LAK with a full core hole on r2SCAN geometries run on amorphous InGaZnO4 (a-InGaZnO4), O atom (neighbours Ga at 1.80 Å (which has 4 O), Zn at 1.93 Å (4 O), In at 2.09 Å (5 O)), defect-free, quenched sample 1, rearranged to a lower form, 1 eV broadening, energy scale calibrated to ZnO's measured peak (remark: such values missed their lab check; a learned potential made the glass) finished: onset of the O K-edge absorption (where the cross-section reaches 0.25 Mb) = 531.80 eV, centroid of the O K-edge absorption (over 528 to 548 eV) = 538.68 eV, peak energy of the O K-edge absorption (1st of 3 peaks) = 534.9 eV, peak energy of the O K-edge absorption (2nd of 3 peaks) = 537.7 eV, peak energy of the O K-edge absorption (3rd of 3 peaks) = 545.2 eV
HSE06 on r2SCAN geometries run on amorphous In-Ga-Zn-O (In:Ga:Zn = 2:3:1), In atom (bonded to 6 O; 2.72 Å from the defect) at an O vacancy holding two H (charge +2; as one H on metal and a hydroxyl; the missing O was bonded to 2 In, 1 Ga and 1 Zn; nearest metals Ga at 1.8 Å, In at 2.2 Å, Zn at 2.5 Å, In at 2.5 Å and In at 3.6 Å) (remark: such values missed their lab check, which had only other elements; a learned potential made the glass; the sign means little, as η is near 1) finished: quadrupole coupling C_Q of ¹¹⁵In = 296 MHz
PBE0-D3(BJ)//ωB97X-D3(BJ) run on the gas-phase dissociative ionization e⁻ + TiCl2(OMe)2 → TiCl(OMe)2 + Cl⁺ + 2 e⁻ (remark: not checked against measurements) finished: thermochemical threshold energy at 0 K = 17.07 eV
PBEsol ΔSCF on r2SCAN+rVV10 geometries run on β-Si3N4 (0001) surface without adsorbates, surface Si atom (bonded to 3 N, and to Cl of the adsorbate; 0.3 Å below the adsorbate-free surface's top heavy atom; one of 3 alike) beside intact adsorbed ZrCl4, coverage 0.67 per nm² (remark: its lab check passed, but had no case like this; the surface is metastable, as it has a lower form) finished: core-level Si 2p3/2 binding energy (from the vacuum level of the adsorbate-free surface, calibrated to one measured line) = 107.45 eV, core-level Si 2p3/2 binding-energy shift (relative to the substrate's own line) = 0.72 eV
r2SCAN with semicore states run on amorphous In-Ga-Zn-O (In:Ga:Zn = 5:1:6), Ga atom (bonded to 4 O at 1.83 to 1.91 Å), defect-free, quenched sample 1 (remark: such values missed their lab check; a learned potential made the glass) finished: quadrupole coupling C_Q of ⁷¹Ga = 19.9 MHz
ωB97M-V/C-PCM//B3LYP-D4 with no outer waters run on Pb(H2O)6²⁺ + Cl⁻ = PbCl(H2O)3⁺ + 3 H2O (aqueous) (remark: the same calculation in ωB97M-V/SMD missed its lab check) finished: log10 of the binding constant at 25 °C = 8.1
TASK run on interstitial H near the interface of amorphous Al2O3 on β-Ga2O3(-201), 1.1 Å into the amorphous Al2O3 from interface 2, bonded to 1 O at charge +1, bonded to 1 Ga at charge -1 (remark: one site in one model; the same calculation in HSE06 missed its lab check) finished: transition level above valence band of β-Ga2O3 (+1/-1) = 3.21 eV
RPBE run on Co substituting for Si at the symmetric Σ3 [1-10] tilt grain boundary with (112) boundary plane in fluorite CoSi2, one antisite atom per 1.04 nm² (remark: not checked against measurements; the fracture surfaces are metastable) finished: Rice-Wang change in the work of separation per antisite atom (negative if embrittling) (antisite atom at its most stable site on either fracture surface) = -0.87 eV
r2SCAN+rVV10 run on clean (111) surface of copper, tetrakis(ethylmethylamido)hafnium adsorbed on a full inhibitor layer of ethanol (bound by EtOH → C2H5O* + ½ H2; 4.7 per nm²), 1.48 nm² cell (remark: not checked against measurements) finished: molecular adsorption energy (negative if bound) = -0.73 eV
PBEsol run on Ta at the (11-21)[1-100] symmetric tilt grain boundary of hcp Ru, one solute atom per 0.84 nm² (remark: only its sign in r2SCAN was checked against measurements) finished: Rice-Wang change in the work of separation per solute atom (negative if embrittling) (solute at its most stable site on either fracture surface) = -0.25 eV
r2SCAN+rVV10//rev-vdW-DF2 run on cleavage of bromine from surface-bound TiBr2, with TiBr and Br both staying adsorbed, on Al3Ti(110) terminated by aluminum (remark: the same calculation in rev-vdW-DF2 missed its lab check; the program warned about an electronic state) finished: activation barrier from the adsorbed reactant = 0.68 eV
a collision-limit estimate on r2SCAN-D4//PBE0-D3(BJ) run on gas-phase reaction Hf(NEtMe)4 → Hf(NEtMe)3 + NEtMe (remark: not checked against measurements) finished: log10 of an upper bound on the high-pressure rate constant in s⁻¹ (200 °C) = -19.5, log10 of an upper bound on the high-pressure rate constant in s⁻¹ (300 °C) = -12.5, log10 of an upper bound on the high-pressure rate constant in s⁻¹ (400 °C) = -7.6
r2SCAN ΔSCF on r2SCAN+rVV10 geometries run on Ir(111), with a quarter layer of O in fcc hollows (2×2), C atom (bonded to H and 2 C; one of 3 alike) of intact adsorbed pyridine, coverage 0.98 per nm² (remark: its lab check passed, but had no case like this; at best metastable, as a reacted form is lower) finished: core-level C 1s binding energy (from the Fermi level, calibrated to one measured line) = 284.65 eV
ωB97M-V//ωB97X-D3(BJ) run on gaseous MoFCl3, name: trichlorofluoromolybdenum finished: Mo 4d share of the orbital emptied by vertical ionization = 60 %, Cl 3p share of the orbital emptied by vertical ionization = 32 %, F 2p share of the orbital emptied by vertical ionization = 5 %, root-mean-square radius of the orbital emptied by vertical ionization = 1.6 Å
detailed balance with unit sticking on optB88-vdW//rev-vdW-DF2 run on BHF2_ads on molybdenum (110) (remark: the same calculation in rev-vdW-DF2 missed its lab check on binding energies) finished: log10 of the desorption rate constant in s⁻¹ (200 °C) = 5.2, log10 of the desorption rate constant in s⁻¹ (300 °C) = 7.2, log10 of the desorption rate constant in s⁻¹ (400 °C) = 8.6
scalar-relativistic r2SCAN run on an isolated pair of neutral Sr and Cd atoms, lowest electronic state found, spin-unrestricted finished: net number of unpaired spins (1.4 Å apart) = 2, net number of unpaired spins (1.5 Å apart) = 2, net number of unpaired spins (1.6 Å apart) = 2, net number of unpaired spins (1.8 Å apart) = 2, net number of unpaired spins (2 Å apart) = 2, net number of unpaired spins (2.2 Å apart) = 2
r2SCAN + T-matrix run on Si, interstitial C (C(i)), neutral (remark: not checked against measurements; rough, as its electronic state depends on the k-points; rough, as an atom is too loosely held to be harmonic) finished: resonant phonon-scattering frequency = 2.8 THz
HSE06 band edges on the r2SCAN+rVV10 line-up run on shorted capacitor of wurtzite Al0.67Sc0.33N (0001) on Pt(111) and under Ti-ended TiN(111), 8 cation planes thick, ordered alloy with zigzag chains of the rarer cation, fcc Pt and rock-salt TiN strained to fit the film, abrupt single-domain model, polarized away from the top interface (remark: this method missed its lab check; the top electrode is strained by up to 5.6%) finished: electron barrier (interface that the polarization points away from) = 1.04 eV, electron barrier (interface that the polarization points toward) = 2.58 eV, hole barrier (interface that the polarization points away from) = 3.29 eV, hole barrier (interface that the polarization points toward) = 1.75 eV
HSE06 (relaxed in HSE06) run on H_i defect in amorphous In-Ga-Zn oxide, cation ratio In:Ga:Zn = 1:1:2, 162-atom sample no. 1 (remark: a learned potential made the glass; the activation energy is too high, to judge by measurements) finished: long-range migration barrier from the deepest site (charge +1) = 1.35 eV
PBE0-D3(BJ)//ωB97X-D3(BJ) run on gas-phase ion-pair formation e⁻ + NiCp(allyl) → Ni(allyl)⁺ + Cp⁻ + e⁻ (remark: not checked against measurements) finished: thermochemical threshold energy at 0 K = 8.77 eV
CCSD(T)//ωB97X-D3(BJ) run on gaseous FeH(CO)2, name: dicarbonylhydridoiron (remark: not checked against measurements; a ground state's spin is unsure; a structure keeps a stray imaginary mode) finished: adiabatic ionization energy = 7.27 eV
harmonic transition-state theory on optB88-vdW//rev-vdW-DF2 run on AlFI2(ads) → AlFI(ads) + I(ads) on Al-terminated γ-TiAl(110) (remark: the same calculation in rev-vdW-DF2 missed its lab check on barriers) finished: log10 of the forward rate constant in s⁻¹ (200 °C) = 10.7, log10 of the forward rate constant in s⁻¹ (300 °C) = 11.0, log10 of the forward rate constant in s⁻¹ (400 °C) = 11.2, log10 of the backward rate constant in s⁻¹ (300 °C, per site at unit coverages) = 12.0, log10 of the reaction probability per collision from the gas (300 °C) = 0.0
HSE06 run on indium- and gadolinium-codoped wurtzite AlN, with 4.17% and 4.17% of cation sites occupied, respectively, stress-free, one quasi-random Al44In2Gd2N48 cell, single domain (remark: not checked against measurements) finished: piezoelectric constant e33 = 1.53 C/m², piezoelectric constant e31 = -0.61 C/m², piezoelectric constant e15 = -0.34 C/m², piezoelectric constant e31,f of a clamped film = -1.10 C/m²
LAK on r2SCAN geometries run on amorphous In-Ga-Zn-O (In:Ga:Zn = 3:1:2), O atom (bonded to 3 In and 1 Zn at 2.07 to 2.36 Å), defect-free, quenched sample 5 (remark: such values missed their lab check; a learned potential made the glass) finished: quadrupole coupling C_Q of ¹⁷O = -2.94 MHz
PBEsol on rescaled r2SCAN geometries run on AlNi (space group Pm-3m), freestanding nanowire (growth direction [100], diameter 0.56 nm), 6 atoms per repeat, as Al3Ni3 (remark: functionals differ widely on its moments; its moments gain little, and may vanish with more k-points) finished: largest atomic magnetic moment = 0.00 μB
LAK ΔSCF on r2SCAN geometries run on TaN(001)–amorphous HfO2–TaN(001) junction with O added at an areal density of 4.8 nm⁻², O atom (bonded to 1 Ta at 1.88 Å and 1 Hf at 2.04 Å with an angle of 109°; 1.8 Å into the amorphous HfO2 from the electrode's outer plane) in a stack (remark: atoms' shifts narrowly missed their lab check; one small model of the interface; the stack has a lower, rebuilt form; the oxide's binding energies are probably too high) finished: core-level O 1s binding energy (from the Fermi level, calibrated to one measured line) = 529.98 eV
r2SCAN+rVV10 run on amorphous MoO3 with 4.1 OH per nm² (a model of molybdenum's native oxide), reaction OH* + BuSH → SBu* + H2O (BuSH = butanethiol), 1.46 nm² cell (remark: one patch of a glass that a learned potential made) finished: length of the new Mo-S bond in the product = 2.34 Å
RPBE on rescaled rev-vdW-DF2 geometries run on Ge_Mo defect 4.1 Å beneath the Si-terminated (110) surface of Mo3Si (remark: the same calculation in rev-vdW-DF2 missed its lab check on pure metals) finished: substitution energy (Ge taken from solid Ge, Mo returned to solid Mo) = 1.69 eV
ωB97M-V/SMD//B3LYP-D4 run on the first transition state in the aqueous oxidation of the Si-H bond of Si-H at a corner of a ten-atom cage cut from silicon and capped with H, as on a (111) face (a cluster model of silicon) by HO2⁻, 3 further explicit waters, etchant at 1 mol/L, multistep oxidation; at this point: Si-O forms finished: Si-H Wiberg bond order (bond to the leaving group) = 0.90, intrinsic atomic orbital charge on the central Si = 0.23 e, intrinsic atomic orbital charge on the leaving H = -0.13 e, Si-O Wiberg bond order (forming bond) = 0.22
rev-vdW-DF2//r2SCAN+rVV10 run on CuCl2(001) surface, reaction Cu* + 2 Cl* + 2 H2(g) → Cu vacancy + CuH2(g) + 2 HCl(g) at a top Cu atom (originally bonded to 4 Cl), 1.67 nm² cell (remark: r2SCAN+rVV10 missed its lab check on which materials etch; a lower magnetic state may exist; its electronic state is in doubt) finished: overall reaction energy per atom removed = 5.16 eV
ωB97M-V//ωB97X-D3(BJ) run on MnO3⁻ formation by electron attachment to gas-phase MnO3Cl with loss of a neutral chlorine atom (remark: not checked against measurements; unsure, as CCSD(T) disagrees; the double hybrid and the other functionals disagree) finished: thermochemical threshold energy at 0 K = -1.69 eV
CCSD(T) with measured sublimation enthalpies and rev-vdW-DF2's formation energy of the solid run on reaction Ti(CH3)Cl3(g) + 7/2 SiH4(g) → TiSi2(s) + 3/2 SiCl2(g) + 13/2 H2(g) + CH4(g) finished: reaction enthalpy at 298 K = 0.28 eV